DFT results

Crystal & Method & V/N [A^3/atom] \\
\hline
Ruddlesden-Popper Sr$_2$MoO$_4$ & HSE06 hybrid DFT & 14 \\